Simulation summary

crystal, symmetry, system, theory, remark, smallest eigenvalue of the on-site force-constant matrix of Ce [eV/Å²], intermediate principal on-site spring constant k_mid of cerium [eV/Å²], maximum principal value of the onsite force-constant tensor Φ_ii of the cerium atom [eV/Å²]
ZnInGaO4, R3m, "Ce_{In}, ordered model, q = +1", PBEsol, its small supercell probably lowers the symmetry, 11.4, 20.7, 20.7